Ge (Fd-3m), ordered alloy with O on 1 of 16 Ge sites, neutral Ge15O cell of symmetry Imm2, in shear on (111) along [11-2], other stresses relaxed by r²SCAN (remark: the cell distorts with no load, and only one orientation of that was followed) -> E_strain at shear strain γ = 1.4% 0.4 meV atom⁻¹, E_strain at shear strain γ = 3.5% 2.9 meV atom⁻¹, E_strain at shear strain γ = 7% 11.1 meV atom⁻¹, E_strain at shear strain γ = 10.5% 24.1 meV atom⁻¹, E_strain at shear strain γ = 14% 41.0 meV atom⁻¹, E_strain at shear strain γ = 17.5% 60.9 meV atom⁻¹
argutite (germanium(IV) oxide), Ge-site Rh, charge +1, spin 1, about D2h symmetry, nucleus: Ge with 6 O at 1.85 to 1.91 Å, 2.93 Å from the atom with the most spin, mean of 2 alike by r²SCAN on HSE06 geometries -> e²qQ/h of ⁷³Ge 18.2 MHz, site spin magnetisation (Voronoi-cell integration) -0.004 electrons
*Ir(CH2CHCH2)3 → *Ir(CH2CHCH2)2(CH2CCH2) + *H on CH2CHCH2*-precovered Ir(211), 2.2 CH2CHCH2* nm⁻², slab area 1.82 × 10⁻¹⁴ cm² per cell by rev-vdW-DF2 -> C-H bond length in the transition state (breaking bond) 1.71 Å, imaginary frequency of the transition state (magnitude, rigid slab) 546 cm-1, Bader charge on the adsorbate in the transition state (net) -0.54 e, ZPE correction to the forward barrier -0.13 eV
interstitial Zn in amorphous Ti47N33O20, optimized from starting points in the largest free-volume pockets, avg. over sites by r²SCAN (remark: a learned potential made the glass) -> net Bader charge on Zn at the saddle point of the lowest-barrier jump 0.67 e, V_Bader(Zn) at the lowest-barrier saddle point 12.2 Å³, m_Zn at the transition state (TS) of the lowest-barrier hop 0 μB, distance from Zn to its nearest atom at the easiest hop's saddle 1.96 Å
H-terminated Si(100)-(2×1) (one H per dimer atom), surface Si atom (bonded to H and 2 Si; 0.1 Å above the adsorbate-free surface's top heavy atom) beside adsorbed atomic H, θ = 0.85 nm⁻² by r²SCAN ΔSCF on r²SCAN+rVV10 geometries (remark: its lab check passed, but had no case like this; a bond of the surface opens; less sure, as electrons probably drifted into a level that the hole pulls down) -> Si 2p3/2 core ionization energy (relative to the vacuum level of the surface with no adsorbate, calibrated using one experimental peak) 104.01 eV, Si 2p3/2 core-level shift with respect to the substrate line 0.16 eV, screening component of the substrate-referenced silicon 2p3/2 binding-energy shift 0.11 eV
4H-carborundum, complex of C-site F and Si-site Mg, 4H polytype, charge +1, on the Si site with 4 C at 1.88 to 1.89 Å and the C site with 4 Si at 1.88 to 1.90 Å, atom: C with 3 Si at 1.81 to 1.83 Å and 1 Mg at 2.05 Å, 2.1 Å from the defect by HSE06 ΔSCF on r²SCAN geometries (remark: such values missed their lab check) -> C 1s XPS chemical shift vs. the equivalent site in the defect-free crystal -0.93 eV, C 1s core-level binding energy shift relative to the average over C sites in the perfect crystal -0.96 eV
hydroxylated α-Al2O3(0001) with 15.3 bridging OH per nm², recoil ejection of Al from the surface, outward normal impulse on the aluminum atom, bound to the surface via 6 oxygen neighbors and recessed 1.76 Å from the highest atom, 1.37 nm² simulation cell at 0 K by r²SCAN molecular dynamics (remark: not checked against measurements; may be off, as the trajectory didn't conserve energy well; it passes close to another atom; from the kinematics of one elastic head-on hit from behind, so not a sputtering threshold) -> E_min for He ions to deliver the threshold recoil 17.4 eV, E_min for Ne ions to deliver the threshold recoil 7.99 eV, E_min for Ar ions to deliver the threshold recoil 8.13 eV, E_min for Kr ions to deliver the threshold recoil 10.6 eV, E_min for Xe ions to deliver the threshold recoil 13.8 eV, minimum incident electron energy to transfer the threshold recoil energy 88.6 keV
unsupported (-111) nanosheet comprising 6 cationic layers of m-Hf0.5Zr0.5O2 (P21/c), Hf and Zr in alternating planes, unpassivated surfaces, 2 Ga replacing Hf and 1 O vacancy per 44-Å² cell, dopants centrally placed by r²SCAN+rVV10 (remark: not checked against measurements) -> ECN_av(Ga) 4.65, average bond length around gallium 1.941 Å, average net Bader charge per Ga atom 1.94 e, d_min(Ga–Ga) 3.50 Å, smallest separation between gallium and a vacant oxygen site 2.22 Å, average change in host bond vectors far from the dopant sites 0.06 Å
hafnium zirconate (No. 7), complex of Hf-site Ta and an O vacancy, ordered alloy, ground-state structure in each charge state by r²SCAN (remark: not checked against measurements) -> minimum eigenvalue of the elastic dipole tensor P(q = +3), electron chemical potential at the VBM (positive for a defect that expands the host) -9.2 eV, middle principal elastic dipole moment at charge +3, Fermi level at VBM (sign convention: positive expands the crystal) 0.4 eV, largest elastic dipole eigenvalue at charge +3, Fermi energy at the valence-band maximum (positive if the lattice expands) 8.1 eV
H elimination from adsorbed Pt(CH3)2(CO)2 to adsorbed Pt(CH2)(CH3)(CO)2 on Si-terminated PtSi(011) (lattice axes b < a < c) carrying 17.7 Pt/nm², slab area 1.58 × 10⁻¹⁴ cm² per cell by r²SCAN+rVV10//rev-vdW-DF2 (remark: the same calculation in rev-vdW-DF2 missed its lab check on clean surfaces' barriers; an adsorbed state may be short-lived; it may split as it lands; the surface itself rearranges; only an estimate, as no saddle converged) -> activation barrier relative to the adsorbed reactant 0.48 eV
BH3* → BH2* + H* on acac-precovered Mo(321) (1.8 acac/nm²), 1.67 nm² cell, acac: acetylacetonate by r²SCAN+rVV10//rev-vdW-DF2 (remark: not checked against measurements; the layer has a lower arrangement that the search missed) -> reaction energy at infinite separation of the adsorbed species -0.84 eV
SiH3SiH2(ads) on TaSi2(10-12) (Si-term., 3.9 N(CH3)2/nm² preadsorbed), slab area 1.53 × 10⁻¹⁴ cm² per cell by RPBE//rev-vdW-DF2 (remark: the same calculation in rev-vdW-DF2 missed its lab check on clean surfaces; the surface itself rearranges; an adsorbed state may be short-lived) -> ΔEf [SiH4(g)/H2(g) reference] 0.36 eV, shift in adsorption energy vs. the clean surface (positive if weaker) 0.81 eV
amorphous In-Zn oxide (In:Zn = 1:1), O atom (bonded to 2 In and 2 Zn; 3.27 Å from the defect) at an O vacancy holding one H (charge +1; as H on metal; the missing O was bonded to 1 In and 2 Zn; nearest metals Zn at 1.7 Å, Zn at 1.9 Å, In at 2.2 Å, Zn at 3.3 Å and Zn at 3.5 Å) by LAK on r²SCAN geometries (remark: such values missed their lab check; a learned potential made the glass) -> ¹⁷O NMR quadrupolar coupling parameter C_Q -1.62 MHz
cobalt monoaluminide (No. 221), He bound to the Co vacancy, He with 8 Al and 6 Co neighbors, including vacancy formation, chemical potentials from gaseous He and pure Co by RPBE on rescaled r²SCAN geometries (remark: not checked against measurements; run without spin, though r2SCAN would give the crystal moments) -> solution energy without ZPE correction 2.98 eV, solution energy with zero-point vibrational energy (ZPVE) evaluated at the r2SCAN level 3.09 eV
reactant complex of the gas-phase protolysis SiH(N(CH3)2)(OH)2 + H2O → Si(N(CH3)2)(OH)3 + H2, in the singlet electronic state by ωB97X-D3(BJ) -> scissile Si–H bond distance 1.48 Å, Mayer bond order of the reaction's scissile Si–H bond 0.95, scissile H–O bond distance 0.97 Å, Mayer bond order of the reaction's scissile H–O bond 0.97, Si–O distance (bond formed in the reaction) 3.51 Å, Mayer bond order (MBO) of the Si–O bond created during the reaction 0.03
moly disilicide (No. 139), La diffusion via vacancies, substitutional on the Si site, paired with V_Si by optB86b-vdW on r²SCAN geometries (remark: not checked against measurements; activation energies built on it missed their lab check) -> migration barrier within the (001) plane 1.79 eV, upper limit on the migration energy for diffusion in all three dimensions 2.68 eV, highest transition-state energy among the impurity hops, referenced to the ground-state impurity–vacancy complex 0.11 eV